Calculated properties

Zr$_{2}$Mo (C2/m) by r²SCAN → states at the Fermi level 1.08 per eV per atom
NiRhTe$_{4}$ (P2/m) by r2SCAN+rVV10 → states at the Fermi level 0.32 per eV per atom
Ba$_{3}$ZnAl$_{4}$ (Pmmn) by r²SCAN → states at the Fermi level 0.43 per eV per atom
As8Te3 (R-3m) by r2SCAN+rVV10 → states at the Fermi level 0.076 per eV per atom
ScHfPd$_{2}$ (Fm$\bar{3}$m) by r²SCAN → states at the Fermi level 0.84 per eV per atom
La$_{2}$MgIr$_{2}$ (Immm) by r²SCAN → states at the Fermi level 0.63 per eV per atom
Ca4Ag2Au (R-3m) by r²SCAN → states at the Fermi level 0.92 per eV per atom
Pt$_{2}$RhSb (Cmmm) by r²SCAN → states at the Fermi level 0.32 per eV per atom
TiBiSb (Fmmm) by r²SCAN → states at the Fermi level 0.29 per eV per atom
FeRh$_{5}$ (Cmmm) by r²SCAN → states at the Fermi level 1.04 per eV per atom
BaCuIn$_{3}$ (I4mm) by r²SCAN → states at the Fermi level 0.40 per eV per atom
BaCa2RhIn (P4/mmm) by r²SCAN → states at the Fermi level 0.48 per eV per atom
ScZr$_{2}$Cu$_{3}$ (P4/mmm) by r²SCAN → states at the Fermi level 0.62 per eV per atom
Th$_{2}$Cr$_{2}$C$_{3}$ (C2/m) by r²SCAN → states at the Fermi level 0.44 per eV per atom
SrScPt$_{2}$Ga (I$\bar{4}$m2) by r²SCAN → states at the Fermi level 0.56 per eV per atom
MgScS$_{2}$ (R$\bar{3}$m) by r²SCAN → states at the Fermi level 0.42 per eV per atom
CaLa$_{2}$YS$_{4}$ (P2/m) by r²SCAN → states at the Fermi level 0.43 per eV per atom
PdAu2Zn4 (Cmmm) by r²SCAN → states at the Fermi level 0.31 per eV per atom
Ca$_{3}$Ni$_{6}$P$_{5}$ (Pmmn) by r²SCAN → states at the Fermi level 0.62 per eV per atom
Hf2TaFe3 (P4/mmm) by r²SCAN → states at the Fermi level 0.48 per eV per atom
ScCuIn$_{5}$ (P4/mmm) by r²SCAN → states at the Fermi level 0.38 per eV per atom
Sr$_{8}$NiAu$_{2}$ (C2/m) by r²SCAN → states at the Fermi level 0.67 per eV per atom
Tb2Os3Si5 (P4/mnc) by r²SCAN → states at the Fermi level 0.26 per eV per atom
LaYMgZn (P4mm) by r²SCAN → states at the Fermi level 0.93 per eV per atom
La$_{4}$CoPt (C2/c) by r²SCAN → states at the Fermi level 0.74 per eV per atom
Sr$_{2}$Al$_{7}$Sn (P$\bar{4}$m2) by r²SCAN → states at the Fermi level 0.24 per eV per atom
Ag2Au3Zn4 (C2/m) by r²SCAN → states at the Fermi level 0.25 per eV per atom
CaAu6In (Amm2) by r²SCAN → states at the Fermi level 0.33 per eV per atom
LiCm$_{2}$IrO$_{6}$ (P2$_{1}$/c) by r²SCAN → states at the Fermi level 0.16 per eV per atom
Y2Co5Zn5 (Pmmm) by r²SCAN → states at the Fermi level 0.51 per eV per atom
Ba2Mn3Bi2O2 (I4/mmm) by r²SCAN → states at the Fermi level 0.093 per eV per atom
Ca$_{12}$Ag$_{6}$Sn (Im$\bar{3}$) by r²SCAN → states at the Fermi level 0.74 per eV per atom